| Compound | Symmetry | Method | Magnetic moment [μB/atom] |
|---|---|---|---|
| Co1 I2 O2 Rb4 | Immm, No. 71 | r2SCAN+rVV10 | 0.0 |
| Ir2 Mn1 | P4/mmm, No. 123 | r²SCAN | 0.0 |